Calculated properties

HfPd2In (P4/mmm, tetragonal)
functional: MACE-MPA-0 (machine-learned potential)
remark: without LO-TO splitting
highest phonon wavenumber at q = 0 (without LO–TO splitting): 146 cm^-1